We ran the study of adsorption in HSE06+D4 (starting from r2SCAN's structures) on a rhombohedral C1 Mg1 N2(01-12) slab (space group R-3m) and found that its energy change on hydrogen adsorption using the HSE06 hybrid functional with Grimme's D4 dispersion is 1.63 eV.

When a tetragonal Ga2 Zn1 Zr1(1 1 1) slab (space group P4/mmm) is calculated with the study of adsorption in HSE06+D4 (starting from r2SCAN's structures), the energy change on hydrogen adsorption using the HSE06 hybrid functional with Grimme's D4 dispersion is -0.48 eV.

We ran the study of adsorption in HSE06+D4 (starting from r2SCAN's structures) on the (0001) surface of V2AlC MAX phase (space group P63/mmc) and found that its energy change on hydrogen adsorption using the HSE06 hybrid functional with Grimme's D4 dispersion is -1.34 eV.

When a monoclinic Ca1 La1 Mn1 Nb1 O6(0 1 0) slab (space group Pc) is calculated with the study of adsorption in HSE06+D4 (starting from r2SCAN's structures), the energy change on hydrogen adsorption using the HSE06 hybrid functional with Grimme's D4 dispersion is 0.22 eV.

We ran the study of adsorption in HSE06+D4 (starting from r2SCAN's structures) on the (10-1) surface of ScTi4N6 (space group C2/m) and found that its energy change on hydrogen adsorption using the HSE06 hybrid functional with Grimme's D4 dispersion is -0.53 eV, its energy change on chlorine adsorption using the HSE06 hybrid functional with Grimme's D4 dispersion is -1.57 eV and its HSE06+D4 adsorption energy difference (H minus Cl) is 1.04 eV.

When an orthorhombic Mn5 Ti4 V3(0 1 1) slab (space group Amm2) is calculated with the study of adsorption in HSE06+D4 (starting from r2SCAN's structures) (remark: on one of two sides that nearly tie), the energy change on hydrogen adsorption using the HSE06 hybrid functional with Grimme's D4 dispersion is -1.08 eV.

When a monoclinic Hf6 N5(1 0 -1) slab (space group C2/m) is calculated with the study of adsorption in HSE06+D4 (starting from r2SCAN's structures), the energy change on hydrogen adsorption using the HSE06 hybrid functional with Grimme's D4 dispersion is -0.51 eV, the energy change on nitrogen adsorption using the HSE06 hybrid functional with Grimme's D4 dispersion is -3.73 eV and the HSE06+D4 adsorption energy difference (H minus N) is 3.22 eV.

When a rhombohedral Al1 Cd1 S1 Sb1(11-20) slab (space group R3m) is calculated with the study of adsorption in HSE06+D4 (starting from r2SCAN's structures), the energy change on hydrogen adsorption using the HSE06 hybrid functional with Grimme's D4 dispersion is 0.47 eV.

When a tetragonal ordered Hf0.5Ti0.5Ru(1 1 0) slab (space group P4/mmm) is calculated with the study of adsorption in HSE06+D4 (starting from r2SCAN's structures), the energy change on hydrogen adsorption using the HSE06 hybrid functional with Grimme's D4 dispersion is -1.26 eV.

We ran the study of adsorption in HSE06+D4 (starting from r2SCAN's structures) on an orthorhombic Ca1 Cu1 Pd1(0 0 1) slab (space group Imma) and found that its energy change on hydrogen adsorption using the HSE06 hybrid functional with Grimme's D4 dispersion is -0.86 eV, its adsorption energy E_ads of CO calculated using HSE06 with the D4 dispersion correction is -1.71 eV and its HSE06+D4 adsorption energy difference ΔE_H* − ΔE_CO* is 0.85 eV.

When a tetragonal Ni5 Si1 Zn2(1 1 4) slab (space group I4/mmm) is calculated with the study of adsorption in HSE06+D4 (starting from r2SCAN's structures), the energy change on hydrogen adsorption using the HSE06 hybrid functional with Grimme's D4 dispersion is -0.97 eV, the energy change on sulfur adsorption using the HSE06 hybrid functional with Grimme's D4 dispersion is -2.17 eV and the HSE06+D4 adsorption energy difference (H minus S) is 1.20 eV.

When the (001) surface of ZrTi3As2 (space group I4mm) is calculated with the study of adsorption in HSE06+D4 (starting from r2SCAN's structures), the energy change on hydrogen adsorption using the HSE06 hybrid functional with Grimme's D4 dispersion is -0.74 eV.

When a sulvanite-type Cu3TaSe4(1 0 0) slab is calculated with the study of adsorption in HSE06+D4 (starting from r2SCAN+rVV10's structures), the energy change on hydrogen adsorption using the HSE06 hybrid functional with Grimme's D4 dispersion is 0.90 eV.

We ran the study of adsorption in HSE06+D4 (starting from r2SCAN's structures) on a monoclinic C2 Nb2 Ti1(1 0 -1) slab (space group C2/c) and found that its energy change on hydrogen adsorption using the HSE06 hybrid functional with Grimme's D4 dispersion is -1.07 eV, its energy change on chlorine adsorption using the HSE06 hybrid functional with Grimme's D4 dispersion is -2.84 eV and its HSE06+D4 adsorption energy difference (H minus Cl) is 1.77 eV.

When the (110) surface of Heusler ScPd2In (space group Fm-3m) is calculated with the study of adsorption in HSE06+D4 (starting from r2SCAN's structures), the energy change on hydrogen adsorption using the HSE06 hybrid functional with Grimme's D4 dispersion is -0.58 eV, the energy change on sulfur adsorption using the HSE06 hybrid functional with Grimme's D4 dispersion is -2.41 eV and the HSE06+D4 adsorption energy difference (H minus S) is 1.83 eV.

When a monoclinic Pb2 Rb2 Se3(0 1 0) slab (space group C2/c) is calculated with the study of adsorption in HSE06+D4 (starting from r2SCAN+rVV10's structures), the energy change on hydrogen adsorption using the HSE06 hybrid functional with Grimme's D4 dispersion is 0.99 eV.

When a hexagonal Al1 C2 Nb4(0001) slab (space group P6_3/mmc) is calculated with the study of adsorption in HSE06+D4 (starting from r2SCAN's structures), the energy change on hydrogen adsorption using the HSE06 hybrid functional with Grimme's D4 dispersion is -1.50 eV, the energy change on chlorine adsorption using the HSE06 hybrid functional with Grimme's D4 dispersion is -3.07 eV and the HSE06+D4 adsorption energy difference (H minus Cl) is 1.57 eV.

When the (110) surface of Zr2Ni2Hg (space group P4/mbm) is calculated with the study of adsorption in HSE06+D4 (starting from r2SCAN's structures), the energy change on hydrogen adsorption using the HSE06 hybrid functional with Grimme's D4 dispersion is -1.11 eV.

We ran the study of adsorption in HSE06+D4 (starting from r2SCAN's structures) on a trigonal Pd6 S1(0001) slab (space group P-31c) and found that its energy change on hydrogen adsorption using the HSE06 hybrid functional with Grimme's D4 dispersion is -1.04 eV, its energy change on sulfur adsorption using the HSE06 hybrid functional with Grimme's D4 dispersion is -1.90 eV and its HSE06+D4 adsorption energy difference (H minus S) is 0.86 eV.

We ran the study of adsorption in HSE06+D4 (starting from r2SCAN's structures) on the (010) surface of CdZn2O3 (space group Cc) (remark: at this coverage) and found that its energy change on hydrogen adsorption using the HSE06 hybrid functional with Grimme's D4 dispersion is -0.177 eV.

When an orthorhombic C1 In2 Ti4(0 1 0) slab (space group Pnnm) is calculated with the study of adsorption in HSE06+D4 (starting from r2SCAN's structures), the energy change on hydrogen adsorption using the HSE06 hybrid functional with Grimme's D4 dispersion is -0.92 eV.

When a cubic C4 Hf1 Nb3(1 0 0) slab (space group Pm-3m) is calculated with the study of adsorption in HSE06+D4 (starting from r2SCAN's structures) (remark: on one of two sides that nearly tie), the energy change on hydrogen adsorption using the HSE06 hybrid functional with Grimme's D4 dispersion is 0.04 eV.

When a tetragonal Ge1 Hf1 Ti2(1 1 0) slab (space group P4_2/n) is calculated with the study of adsorption in HSE06+D4 (starting from r2SCAN's structures), the energy change on hydrogen adsorption using the HSE06 hybrid functional with Grimme's D4 dispersion is -1.306 eV.

When a hexagonal Ga1 Hf3 N2(10-10) slab (space group P6_3/mmc) is calculated with the study of adsorption in HSE06+D4 (starting from r2SCAN's structures), the energy change on hydrogen adsorption using the HSE06 hybrid functional with Grimme's D4 dispersion is -0.72 eV, the energy change on nitrogen adsorption using the HSE06 hybrid functional with Grimme's D4 dispersion is -1.91 eV and the HSE06+D4 adsorption energy difference (H minus N) is 1.19 eV.

When a monoclinic Cr5 Cs1 S8(2 0 -1) slab (space group C2/m) is calculated with the study of adsorption in HSE06+D4 (starting from r2SCAN's structures), the energy change on hydrogen adsorption using the HSE06 hybrid functional with Grimme's D4 dispersion is 0.49 eV.

When the (010) surface of Ca2NiWO6 (space group P21/c) is calculated with the study of adsorption in HSE06+D4 (starting from r2SCAN's structures), the energy change on hydrogen adsorption using the HSE06 hybrid functional with Grimme's D4 dispersion is -0.13 eV.

When a tetragonal Al1 Cu1 Se4 Zn2(1 0 2) slab (space group I-42m) is calculated with the study of adsorption in HSE06+D4 (starting from r2SCAN's structures) (remark: at this coverage), the energy change on hydrogen adsorption using the HSE06 hybrid functional with Grimme's D4 dispersion is 0.67 eV.

When an orthorhombic S1 Zr3(0 1 0) slab (space group Cmcm) is calculated with the study of adsorption in HSE06+D4 (starting from r2SCAN's structures), the energy change on hydrogen adsorption using the HSE06 hybrid functional with Grimme's D4 dispersion is -1.43 eV.

We ran the study of adsorption in HSE06+D4 (starting from r2SCAN's structures) on the (1 0 0) surface of grossite (CaAl4O7) and found that its energy change on hydrogen adsorption using the HSE06 hybrid functional with Grimme's D4 dispersion is 2.228 eV.

When a monoclinic Br3 Nb1 Se1(0 1 0) slab (space group P2/c) is calculated with the study of adsorption in HSE06+D4 (starting from r2SCAN+rVV10's structures), the energy change on hydrogen adsorption using the HSE06 hybrid functional with Grimme's D4 dispersion is 1.18 eV.

We ran the study of adsorption in HSE06+D4 (starting from r2SCAN's structures) on a tetragonal La1 Pd2 Si2(1 1 2) slab (space group I4/mmm) and found that its energy change on hydrogen adsorption using the HSE06 hybrid functional with Grimme's D4 dispersion is -0.619 eV.

When a cubic Ba4 Pd3(1 0 0) slab (space group I-43d) is calculated with the study of adsorption in HSE06+D4 (starting from r2SCAN's structures), the energy change on hydrogen adsorption using the HSE06 hybrid functional with Grimme's D4 dispersion is -0.74 eV, the adsorption energy E_ads of CO calculated using HSE06 with the D4 dispersion correction is -1.21 eV and the HSE06+D4 adsorption energy difference ΔE_H* − ΔE_CO* is 0.47 eV.